Simulation summary

AgW6 in Fmmm, +1.6% biaxial strain in the (100) plane by PBEsol -> lattice constant a 3.114 Å, lattice constant b 4.507 Å, lattice constant c 32.22 Å, density 17.79 g/cm³, mean distance to the nearest neighbour 2.724 Å, shortest distance from Ag to its first shell of neighbours 2.739 Å
InSc2N3 in P4/mmm by PET-MAD-S 1.6 (machine-learned potential) -> volume 12 Å³ per atom
TiTaC2 in R-3m, +1.6% uniaxial strain along [1-100] by PBEsol -> lattice constant a 3.134 Å, lattice constant c 30.09 Å, density 9.935 g/cm³, mean distance to the nearest neighbour 2.182 Å, shortest distance from Ta to its first shell of neighbours 2.193 Å, longest distance from Ta to its first shell of neighbours 2.232 Å
Sn2Ni3Sb2 in Cm, +1% biaxial strain in the (001) plane by LDA -> longest distance from Sn to its first shell of neighbours 2.956 Å, strain normal to the (001) plane -0.964 %
SnGe2WO8 in Cmm2 by PBEsol -> density of states within about 0.4 eV of the Fermi level 0.236 states/eV per atom
cubic perovskite TiPbO3 by SCAN -> computed band gap 2.0 eV
W2Si3C5 in R3m, -2% uniaxial strain along [0001] by PBEsol -> density of states within about 0.2 eV of the Fermi level 0.283 states/eV per atom, energy relative to the unstrained cell 5.879 meV/atom, uniaxial stress, positive in tension -8.441 GPa
Ga3AlO6 in R32, R32 order with 50% unlike pairs by MACE-MPA-0 (machine-learned potential) -> energy relative to the R3 order 7.266 meV/atom